Simulation summary

With DLPNO-CCSD(T)/CBS//B3LYP-D4 plus ωB97M-V/SMD solvation, we obtain for the oxidation of the Si–Si bond in the silicon cluster model Si(SiH3)2(OH)–SiH3 by aqueous peracetic acid (microsolvated by 3 additional H2O, c(etchant) = 1 mol/L, oxidation in multiple steps) (remark: this method missed its lab check) a maximum Gibbs energy rise from the reactants or any minimum to a later transition state at 25 °C of 98.8 kJ/mol and a log10 of the reaction rate per bond in 1/s from the Eyring equation at 25 °C with 1 M etchant of -4.5.
With PBE0-D3(BJ)//ωB97X-D3(BJ), we obtain for the gas-phase ion-pair formation e⁻ + InMe2(PH3) → InMe(PH3)⁺ + CH3⁻ + e⁻ (remark: not checked against measurements) a reaction threshold energy from thermochemistry at 0 K of 7.98 eV.
Calculations on an O vacancy near the interface of amorphous HfO2 on amorphous In2O3 (1.0 Å into the amorphous HfO2 from interface 1, total charge +2, reaction: among the atoms of H in the O vacancy + H on a nearby anion, a step that breaks In-H, Hf-H and O-H and forms In-H, Hf-H and O-H) with hybrid DFT (HSE06) (remark: one path at one site in one model; a more direct path may be much lower; not checked against measurements) yield an activation barrier in the forward direction of 1.68 eV and a reverse reaction barrier of 1.67 eV.
Calculations on the potassium–cobalt neutral-atom pair in isolation (pair energy minus the sum of the isolated-atom energies, lowest state found) with scalar-relativistic r2SCAN (remark: not checked against measurements) yield a two-body interaction energy at 0.5 Å separation of 981.1 eV, a two-body interaction energy at 0.6 Å separation of 529.8 eV and a two-body interaction energy at 0.7 Å separation of 287.0 eV.
With ωB97M-V//ωB97X-D3(BJ), we obtain for gaseous RuF6 (name: ruthenium hexafluoride) a 2S+1 (ground state) of 3.
With LAK on r2SCAN geometries, we obtain for an O atom (neighbours Zn at 1.86 Å (which has 3 O), Zn at 2.06 Å (5 O), Zn at 2.08 Å (4 O), Zn at 2.18 Å (4 O); 3.28 Å from the defect) at an O vacancy (charge +1; the missing O was bonded to 2 In and 2 Zn; nearest metals Zn at 2.0 Å, In at 2.1 Å, In at 2.3 Å, Zn at 2.5 Å and In at 3.2 Å) in amorphous In-Ga-Zn oxide (In:Ga:Zn = 1:1:2) (remark: a learned potential made the glass; this form is never the stable one in HSE06) an atomic s spin population ρ_s in the PAW sphere of 0.003 electrons and an α minus β p-electron population in the atom's PAW sphere of 0.039 electrons.
Calculations on the reaction Zr* + F* + Htfac(g) → Zr(tfac)* + HF(g) (tfac = trifluoroacetylacetonate) at a top Zr atom (originally bonded to 6 F) on ZrF4(100) in the β phase (1.54 nm² surface cell) with rev-vdW-DF2//r2SCAN+rVV10 (remark: not checked against measurements) yield a reaction energy of the ligand's uptake of -0.61 eV.
Calculations on the gas-phase dissociation triaz → (CH3)2CHNNNC(CH3)2 + H (parent molecule: the neutral radical of the 1,3-diisopropyltriazenido ligand) with PBE0-D3(BJ)//ωB97X-D3(BJ) (remark: not checked against measurements) yield a D_0 of 1.65 eV.
With harmonic transition-state theory on rev-vdW-DF2, we obtain for the reaction CHNH* → CH* + NH* on Si-terminated CoSi2(111) (remark: this method missed its lab check on barriers) a log10(k_f/s⁻¹) at 200 °C of -1.1, a log10(k_f/s⁻¹) at 300 °C of 1.5, a log10(k_f/s⁻¹) at 400 °C of 3.3 and a log10(k_rev/s⁻¹) at 300 °C, per site at unit coverages of 9.3.
With DFT-LDA, we obtain for perovskite BaTiO3 ((111) film at +2% biaxial strain, space group Cm, pseudocubic axes a ≤ b ≤ c, single domain at 0 K and fixed strain) (remark: the same calculation in r2SCAN+rVV10 missed its lab check; the cell is polar, so this may be a frozen ferroelectric's response; r2SCAN+rVV10 missed a lab check of how strain shifts anatase's soft mode) an induced OOP polarization at 1 MV/cm (dielectrically softer sense) of 4.20 μC/cm² and a capacitive energy density at 1 MV/cm (E ⊥ film plane, softer bias direction) of 2.12 J/cm³.
With r2SCAN+rVV10, we obtain for CoCp2 adsorbed on bare α-Al2O3(0001) (undissociated, 0.73 molecules/nm²) (remark: not checked against measurements; partly dissociated, with a bond stretched by over 18%; a dense layer's value rather than a lone molecule's) a binding energy to the surface (negative if bound) of -1.51 eV.
Calculations on an O atom (neighbours Zn at 1.97 Å (which has 4 O), Zn at 2.04 Å (4 O), Zn at 2.07 Å (4 O), In at 2.12 Å (4 O); 3.04 Å from the defect) at an O vacancy (charge +1; the missing O was bonded to 4 In; nearest metals In at 2.1 Å, In at 2.3 Å, In at 2.4 Å, In at 2.4 Å and Zn at 3.3 Å) in a-In-Zn-O (cation ratio In:Zn = 1:1) with LAK on r2SCAN geometries (remark: not checked against measurements; a learned potential made the glass; it may ionize in a larger cell; this form is never the stable one in HSE06) yield a contact hyperfine parameter for O-17 of -53.9 MHz, a smallest-magnitude principal value of the ¹⁷O hyperfine tensor of -44.4 MHz, an intermediate-magnitude principal value of the ¹⁷O hyperfine tensor of -44.8 MHz and a largest-magnitude principal value of the ¹⁷O hyperfine tensor of -72.4 MHz.
Calculations on the oxidative attack of the HO2⁻ ion in water on the Si–Si bond of Si(OH)F-Si at a (100)-type edge of the hydrogen-terminated Si10 cage model of silicon (microsolvated by 3 additional H2O, c(etchant) = 1 mol/L, oxidation in multiple steps) with ωB97M-V/SMD//B3LYP-D4 (remark: this method missed its lab check; the change with temperature is unreliable; rough, as its top isn't a saddle) yield a maximum Gibbs energy rise from the reactants or any minimum to a later transition state at 80 °C of 38.0 kJ/mol and a log10 of the reaction rate per bond in 1/s from the Eyring equation at 80 °C with 1 M etchant of 7.2.
With ωB97M-V//ωB97X-D3(BJ), we obtain for the gas-phase dissociative ionization e⁻ + Sn(O)Me2 → Sn(O)Me⁺ (rearranged) + CH3 + 2 e⁻ (remark: not checked against measurements) a reaction threshold energy from thermochemistry at 0 K of 7.57 eV.
Calculations on the dissociative attachment process e + ZrF(OH)2 → F + Zr(OH)2⁻ in the gas phase with B2GP-PLYP-D3(BJ)//ωB97X-D3(BJ) (remark: not checked against measurements) yield a reaction threshold energy from thermochemistry at 0 K of 6.39 eV.
With DFT (r2SCAN), we obtain for polar orthorhombic (Pca21) ZrO2 with Mg on 3.12% of the cation sites and compensating vacancies on 1.56% of the O sites ((001) film at +2% biaxial strain, one quasi-random Zr31MgO63 cell, single domain, axis 1 the long one and 3 along the polarization as counted from fluorite) (remark: not checked against measurements) a d33,f along the film normal of -5.78 pm/V.